DFT results

magnesium metastannate (space group P21/m), -0.8% strain applied along the [010] axis by GGA-PBEsol (remark: without LO-TO splitting) => top zone-centre optical mode 699 cm⁻¹
La2PbSnO6 (space group R-3) by r²SCAN => orientationally averaged effective hole mass (harmonic average) 1.700 m0, arithmetic mean of the Voigt and Reuss shear moduli 42.52 GPa, E_VRH 111.5 GPa, elastic modulus C11 205.9 GPa, elastic modulus C12 107.3 GPa
TiOs2Ge (space group Fm-3m) by rSCAN => mean density of states in a window of roughly ±0.2 eV centred on E_F 0.021 states/eV per atom
NbAu4 (space group I4/m), -2.4% uniaxial deformation along [001], cell otherwise fixed by vdW-DF-cx => mean density of states in a window of roughly ±0.2 eV centred on E_F 0.982 states/eV per atom, strain energy per atom 7.454 meV per atom, stress along the uniaxial loading direction (positive for tension) -5.564 GPa
Ir2PtCu2Al3 (space group Cmm2) by DFT-LDA => computed energy gap 0.00 eV
LaScTe (space group P4/nmm) by GGA-PBEsol => heat of formation -1.01 eV per atom
KNaTiF6 (space group P312), (10-10)-plane biaxial strain: +3% by r2SCAN+D3(BJ) => one-third of the trace of the high-frequency dielectric tensor 1.935, directionally averaged long-wavelength refractive index 1.391
Sr2SeH2 (space group I4/mmm) by LMBJ => CBM effective mass 0.54 m0